| compound | symmetry | case | method | remark | result |
|---|---|---|---|---|---|
| GaSiTe | R-3m, #166 | - | G0W0 with spin-orbit coupling | - | theoretical energy band gap 1.38 eV |
| Cu3Au2 | P4/m | (121) surface | PET-MAD, on structures that it relaxed and DFT didn't | on (121), O next to Cu, H to Au and Cu | MLIP activation barrier Ea for H2O dissociation from the gas phase at MLIP-optimized geometries 0.55 eV; energy barrier for H2O(ads) dissociation from a machine learning force field (MLFF), with structures optimised by the same model 0.98 eV; transition-state energy ETS for dissociative adsorption of H2O (ML force field for both relaxation and energies) 0.55 eV; H2O dissociation final-state energy EFS (adjacent fragments, ML potential energies and geometries) -0.15 eV |
| Ti6CrCo5 | Cmmm, #65 | - | DFT (r2SCAN) | 70% if the elements aren't told apart | area fraction of the dominant facet family in the Wulff shape 48 % |
| Mo2AlC MAX phase | - | - | DFT (PBEsol) | - | G 130 GPa; Young's modulus of elasticity 322 GPa |
| LiTmSiO4 | Pnma, #62 | V_O⁰, at the O-rich extreme | DFT (r2SCAN) | - | E_form 6.00 eV |
| LiCu3Ru2O6 | C2/m, #12 | - | DFT (r2SCAN) | - | E_f -1.06 eV per atom |
| α-MnTe2O5 | - | - | r2SCAN+U | - | G 28 GPa; Young's modulus of elasticity 72 GPa |
| Mo3MnB4 | Pm, #6 | - | DFT (r2SCAN) | - | E_f -0.48 eV per atom |
| Mg2MoO4 | Pbca, #61 | - | r2SCAN+U | - | G 69 GPa; Young's modulus of elasticity 181 GPa |
| scheelite-type BaWO4 | I41/a, #88 | - | hybrid DFT (HSE06) | - | theoretical smallest direct band-gap energy Eg,dir 6.39 eV |
| La4As3S | Cmmm, #65 | - | r2SCAN+rVV10 | - | Wulff shape elongation 1.02; flatness of the crystal's equilibrium form 1.003; area-averaged γ of the equilibrium crystal shape (ECS) 0.78 J m⁻²; 5 nm particle formation energy -1.816 eV per atom; sphericity Ψ of the equilibrium particle shape 0.81 |
| Y9In3N2 | P-3m1 | - | DFT (r2SCAN) | the magnetic order is undecided | magnetic moment 0.13 μ_B/atom |
| AgGaSeS(110) surface | Cc, #9 | - | r2SCAN+rVV10 | - | surface formation energy 0.53 J m⁻² |
| Ag2MnGeTe4 | I-4, #82 | elements: metals | DFT (r2SCAN) | - | minimum site-exchange energy of two unlike atoms 0.22 eV |
| LuCuS2 | P3m1, #156 | - | hybrid DFT (HSE06) | - | minimum site-exchange energy of two unlike atoms 1.97 eV |
| Zr3Si2(211) surface | P4/mbm, #127 | - | DFT (r2SCAN) | - | surface formation energy 1.98 J m⁻² |